orthorhombic Pd8P in Cmmm, No. 65; r2SCAN; formation enthalpy -0.24 eV/atom
Heusler YCu2In; PBE; magnetization M 0.00 μB per atom